DFT results

formula & symmetry & system & method & cleaving energy [J m-2] \\
\hline
TaSe$_{2}$ & No. 166 & atomically thin sheet, 3 layers & optB88-vdW & 0.42 \\